Ti2TaS6 [C2/m]
functional: r²SCAN+rVV10
density of states within about 0.2 eV of the Fermi level: 0.387 states/eV per atom

Au₇Cu₂ [P3̄1m]
functional: DFT (LDA)
density of states within about 0.2 eV of the Fermi level: 0.277 states/eV per atom

Ti₂Cu₃Al [Cmmm]
functional: DFT-HSE06
density of states within about 0.2 eV of the Fermi level: 0.401 states/eV per atom
spin polarisation near the Fermi level: 15.27 %
largest spin moment on one atom: 0.834 μB

Pt₇Al [Fm3̄m], cell parameters taken from Hg₇Al
functional: DFT (LDA)
density of states within about 0.2 eV of the Fermi level: 2.257 states/eV per atom

PdNb₂S₆ [C2/m]
functional: BEEF-vdW
density of states within about 0.2 eV of the Fermi level: 0.162 states/eV per atom

ScHfP₂ [P4/mmm]
functional: DFT-r2SCAN
density of states within about 0.2 eV of the Fermi level: 0.305 states/eV per atom
mean Fermi velocity: 7.884 10⁵ m/s

BaIn₄GeSi₂ [P4/mmm], cell parameters taken from BaMg₄GeSi₂
functional: BEEF-vdW
density of states within about 0.2 eV of the Fermi level: 0.486 states/eV per atom

cobalt monoboride [Pnma], -0.75% (100) biaxial strain
functional: DFT-PBEsol
density of states within about 0.2 eV of the Fermi level: 0.218 states/eV per atom
energy relative to the unstrained cell: 1.510 meV/atom
mean in-plane stress, positive in tension: -3.914 GPa

AuGaSeTe [R3m]
functional: r²SCAN+D3(BJ)
density of states within about 0.2 eV of the Fermi level: 0.621 states/eV per atom

Co₃CuMg₂ [P3m1], under an applied pressure of 4.5 GPa
functional: DFT-PBEsol
density of states within about 0.2 eV of the Fermi level: 0.874 states/eV per atom
spin polarisation near the Fermi level: -57.97 %
largest spin moment on one atom: 1.532 μB

Nb₄Li₃ [P6/mmm]
functional: DFT-r2SCAN
density of states within about 0.2 eV of the Fermi level: 1.001 states/eV per atom

Ag₈Ni [I4/mmm], -1.5% (001) biaxial strain
functional: r²SCAN+rVV10
density of states within about 0.2 eV of the Fermi level: 0.309 states/eV per atom
energy relative to the unstrained cell: 1.563 meV/atom
mean in-plane stress, positive in tension: -0.864 GPa

LaIrSbO6 [P312]
functional: LAK
density of states within about 0.2 eV of the Fermi level: 0.200 states/eV per atom
spin polarisation near the Fermi level: -98.42 %
largest spin moment on one atom: 0.753 μB

Au₆NiBi [P4/mmm]
functional: PBEsol+SOC
density of states within about 0.2 eV of the Fermi level: 0.418 states/eV per atom

NbMnPd₆ [P4/mmm], under an applied pressure of 10 GPa
functional: DFT-r2SCAN
density of states within about 0.2 eV of the Fermi level: 0.297 states/eV per atom
spin polarisation near the Fermi level: 19.44 %
shear modulus (Hill average): 99.75 GPa
Young's modulus (Hill average): 262.2 GPa
elastic constant C11: 326.4 GPa
elastic constant C12: 191.8 GPa

Ru₉Ni [P6̄m2], (0001)-plane biaxial strain: -3.6%, cell clamped out of plane
functional: DFT-r2SCAN
density of states within about 0.2 eV of the Fermi level: 0.792 states/eV per atom
energy relative to the unstrained cell: 96.54 meV/atom
mean in-plane stress, positive in tension: -35.15 GPa

Cu₇Ag [P6̄m2], (101̄0)-plane biaxial strain: +1.5%, cell clamped out of plane
functional: DFT-PBEsol
density of states within about 0.2 eV of the Fermi level: 0.350 states/eV per atom
energy relative to the unstrained cell: 4.977 meV/atom
mean in-plane stress, positive in tension: 4.600 GPa

VPtSe₃Te [Pm]
functional: vdW-DF2
density of states within about 0.2 eV of the Fermi level: 0.209 states/eV per atom
spin polarisation near the Fermi level: 37.20 %
largest spin moment on one atom: 1.230 μB

NiTi₂Te₄ [C2/m]
functional: HSEsol+SOC
density of states within about 0.2 eV of the Fermi level: 0.284 states/eV per atom

ordered Mg₀.₂₅Hg₀.₇₅S₀.₅Se₀.₅ [R3̄m]
functional: r²SCAN+rVV10
density of states within about 0.2 eV of the Fermi level: 0.383 states/eV per atom

TiNi₄ [R3̄m]
functional: DFT (LDA)
density of states within about 0.2 eV of the Fermi level: 1.544 states/eV per atom
spin polarisation near the Fermi level: -49.72 %
largest spin moment on one atom: 0.535 μB

YZnSn [P6₃/mmc]
functional: DFT-HSE06
density of states within about 0.2 eV of the Fermi level: 0.410 states/eV per atom

NbAu [P4/mmm], +1% (001) biaxial strain
functional: DFT-r2SCAN
density of states within about 0.2 eV of the Fermi level: 0.706 states/eV per atom
mean Fermi velocity: 5.788 10⁵ m/s
energy relative to the unstrained cell: 2.036 meV/atom
mean in-plane stress, positive in tension: 2.193 GPa

Tl₂PBi [I4̄2d], [001]–[110] shear strain: +4.5%
functional: WC
density of states within about 0.2 eV of the Fermi level: 0.155 states/eV per atom